{"compound": "BN", "space_group": "F-43m", "system": "S on N's site next to a vacancy of B, charge +1, spin 1/2, about Cs symmetry, nucleus: B with 3 N at 1.53 to 1.55 Å and 1 S at 1.88 Å, 3.1 Å from the atom with the most spin, mean of 2 alike", "method": "HSE06", "remark": "may be spin-contaminated", "¹¹B quadrupolar coupling constant CQ [MHz]": 1.17, "asymmetry parameter η": 0.27, "net spin within the atom's Voronoi cell [electrons]": 0.047, "local s-channel spin population (PAW-sphere projection) [electrons]": 0.004, "p-projected spin magnetization within the atom's PAW sphere [electrons]": 0.029}